Al2SeS in P2/m / MGGAC / mean electron effective mass 1.17 m_e
Mo3Ge in P4/mmm, No. 123 / DFT (PBEsol) / density of states within about 0.2 eV of the Fermi level 1.032 states/eV per atom / mean Fermi velocity 3.946 10⁵ m/s / Drude plasma energy (mean over directions) 6.324 eV / Drude plasma energy (in the basal plane) 6.212 eV / Drude plasma energy (along c) 6.543 eV / resistivity times mean free path, ρλ (mean over directions) 6.029 10⁻¹⁶ Ω m²
CaReF6 in R-3, No. 148, +1% biaxial strain in the (11-20) plane / PET-OMat-S (machine-learned potential) / energy relative to the unstrained cell 0.129 meV/atom / mean in-plane stress, positive in tension 0.000 GPa
Ga2S2Te in I41md, No. 109, +1.5% biaxial strain in the (110) plane / MACE-MPA-0 (machine-learned potential) / volume 28 Å³/atom